1. FeOSrTe (space group #63): PBE+U N(E) within ~0.2 eV of E_F 0.065 states/eV per atom, spin polarization near the Fermi level -19.29 %, largest on-site spin moment 3.547 Bohr magnetons
2. Al₂CuNi (space group #123): TPSS N(E) within ~0.2 eV of E_F 0.234 states/eV per atom